Computed values

## rhombohedral PbB2ZrO6 (space group #148), under an applied pressure of 12 GPa
DD-r2SCANH results
calculated minimum direct band gap: 6.167 eV